Computed values

amorphous-phase InGaZnO4, O atom (of a hydroxyl; neighbours Zn at 1.99 Å (which has 4 O), Zn at 2.00 Å (4 O), In at 2.32 Å (4 O); H at 0.972 Å; 0.97 Å from the defect) at interstitial H (charge -1; as a hydroxyl; nearest metals Zn at 2.3 Å, Zn at 2.5 Å, Zn at 2.6 Å, In at 2.7 Å and Ga at 3.3 Å) by r²SCAN ΔSCF (remark: a learned potential made the glass; it may ionize in a larger cell; metals trap two of the electrons, and in HSE06 such forms are almost never as stable as charge +1; without the cell's charged background, about 0.2 eV higher per unit of positive charge) → O 1s core-level binding energy shift relative to the O average in the defect-free film 0.99 eV